First-principles data

crystal	case	method	remark	generalized stacking fault energy per unit area [mJ/m²]
midpoint of 1/3[1-100] slip on (0001) in random hcp Ru₀.₈₃₃Pt₀.₁₆₇	no solute redistribution	RPBE on r²SCAN geometries	not checked against measurements	694